Calculations on the (101) face of Sc2Cu2Sn (No. 127) (7.8 Å thick layer) with HSE12s yield a density of states within about 0.2 eV of the Fermi level of 0.448 states/eV per atom. Calculations on the (100) face of BaSr8Ca4 (No. 87) (22.1 Å thick layer) with HSE03 yield a density of states within about 0.2 eV of the Fermi level of 1.181 states/eV per atom.